First-principles data

We ran MS-PBEl on CrFePd2Pt4 [P4/mmm] (remark: doubtful: it includes the strain energy of another functional's geometry) and found that its energy of mixing from CrFePt6 and CrFePd6 in the P4/mmm structure is -14.73 meV/atom.